First-principles data

Ge₂IrSr [Cmcm] by DFT (r2SCAN) => magnetization M 0.0 μ_B/atom
HfPd [Cmcm] by DFT (r2SCAN) => magnetization M 0.0 μ_B/atom
olivine GeMg₂O₄ by r2SCAN+rVV10 => magnetization M 0.0 μ_B/atom
Li₂O₄PdSi [P4/nmm] by DFT (r2SCAN) => magnetization M 0.0 μ_B/atom
CClTa [Pmmn] by r2SCAN+D4 => magnetization M 0.0 μ_B/atom
O₆Pb₂TeZn [R3m] by DFT (r2SCAN) => magnetization M 0.0 μ_B/atom
AlCl₄Li [P4̄2c] by r2SCAN+rVV10 => magnetization M 0.0 μ_B/atom
Ba₂PtTe [Fm3̄m] by r2SCAN+rVV10 => magnetization M 0.0 μ_B/atom
CuAl2O4 [Fd-3m] by DFT (r2SCAN) (remark: the magnetic order is undecided) => magnetization M 0.0 μ_B/atom
HPt₂ [Cmm2] by r2SCAN+rVV10 => magnetization M 0.0 μ_B/atom
Ba₃Ge₂In₂ [Immm] by DFT (r2SCAN) => magnetization M 0.0 μ_B/atom
LiN₃Ti₂ [Immm] by DFT (r2SCAN) => magnetization M 0.0 μ_B/atom